Calculated properties

Compound; Symmetry; System; Method; Remark; Result
HfNiGe2; Pmn2_1, No. 31; (100) face, 3.9-Å-thick slab; MACE-MPA-0 (machine-learned potential); doubtful; surface energy σ 1.03 J/m2
TaMoC2; P4/mmm, No. 123; -; LAK; -; density of states N(E) averaged over approximately EF ± 0.4 eV 0.485 states/eV per atom
MgYAu2; P6_3/mmc, No. 194; lithium dopant on a magnesium site (Li_Mg), site fraction 1/8; HSE; -; substitution energy 0.29 eV
Sn2HfF8; C2/m, No. 12; atomically thin sheet, 1-layer-thick film; rVV10; -; "average nearest-neighbor distance 2.068 Å; thickness between the outermost atoms 3.125 Å; lattice constant a 7.544 Å; b 9.613 Å"
BaSrZn4AlSn3; I2_12_12_1, No. 24; -; PET-MAD-S 1.6 (machine-learned potential); -; heat of formation -0.42 eV/atom
Zr2VAl3; R-3m; Ge substituting for Al, 1 in 12; MACE-MPA-0 (machine-learned potential); -; substitution energy -0.35 eV
YCu2Ga2; I4/mmm, No. 139; neutral copper vacancy defect (v_Cu), 25 atoms per supercell; HSE; -; density of states N(E) averaged over approximately EF ± 0.4 eV 0.432 states/eV per atom
InSiTe3; P-31m, No. 162; magnesium dopant on an indium site (Mg_In), site fraction 1/6; PET-OMAD-S+D3(BJ) (machine-learned potential); -; substitution energy -0.87 eV
ordered In0.5Ga0.5P0.5As0.5; Pmm2, No. 25; (010) face, 14.2-Å-thick slab; HSE; -; surface energy σ 0.64 J/m2
IrRh4; I4/m; -; LDA; -; density of states N(E) averaged over approximately EF ± 0.2 eV 1.257 states/eV per atom
RaAgSF; P4/nmm; Cd substituting for Ag, 1 in 8; HSE; doubtful: it includes the strain energy of another functional's geometry; substitution energy 0.94 eV
In4HgSe3; Pmn21; (110) surface, 12.0 Å film; HISS; doubtful: it includes the strain energy of another functional's geometry; surface energy σ 0.35 J/m2
HfTi2SiO8; Cmm2; -; LDA; -; hole effective mass (harmonic mean over directions) 2.138 m_e
Co2Ni3Al2; C2/m, No. 12; (100) face, 11.2-Å-thick slab; HISS; doubtful; work function φ 4.12 eV
Ag2CdGeS4; Pmn2_1, No. 31; arsenic dopant on a sulfur site (As_S) (site 2 of 3), site fraction 1/16; GGA-PBEsol; doubtful: the moment doesn't fit the electron count, so bands are partly filled on this k-mesh; "total magnetization of the cell 0.778 Bohr magnetons; maximum spin magnetic moment on a single atom 0.187 Bohr magnetons"
ordered Ba0.5Sr0.5In2O4; Pm, No. 6; -; HSE; -; "average distance between Ba and its 7 nearest neighbours 2.742 Å; average distance between Sr and its 7 nearest neighbours 2.711 Å"
Ba2BiI; R-3m; -; GGA-PBEsol; -; heat of formation -1.42 eV/atom
Ag5In3; Cmmm, No. 65; gold dopant on a silver site (Au_Ag) (site 1 of 3), site fraction 1/20; MACE-MPA-0 (machine-learned potential); -; substitution energy -0.22 eV
TiNb; P4/mmm, No. 123; (110) face, 9.7-Å-thick slab; r²SCAN+SOC; -; surface energy σ 2.15 J/m2
ZrVS4; Pc; (010) surface, 6.0 Å film; GGA-PBEsol; -; calculated electronic band gap 0.28 eV
ZnBi2O4; C2/m, No. 12; (010) face, 8.5-Å-thick slab; BEEF-vdW; -; electron affinity 3.26 eV
ZrIrCoZn; F-43m; Mn substituting for Ir, 1 in 8; GGA-PBEsol; -; "density of states N(E) averaged over approximately EF ± 0.4 eV 0.484 states/eV per atom; spin polarization near the Fermi level -19.02 %; total magnetization of the cell 1.575 Bohr magnetons; maximum spin magnetic moment on a single atom 1.723 Bohr magnetons"
ZnTiO3; Cmc2_1, No. 36; (010) face, 13.7-Å-thick slab; WC; -; electron affinity 3.54 eV
Sr2Pd4GeBi3; P-4m2, No. 115; -; MS-B86bl; -; density of states N(E) averaged over approximately EF ± 0.4 eV 0.494 states/eV per atom